DFT results

We ran GGA-PBEsol on Ge2SiC (P-4m2) (+2% biaxial (100) strain at constant perpendicular cell length) and found that its mean density of states in a window of roughly ±0.2 eV centred on EF is 0.089 states/eV per atom, its energy relative to the unstrained structure is 10.73 meV/atom and its mean in-plane stress (negative in compression) is 5.170 GPa.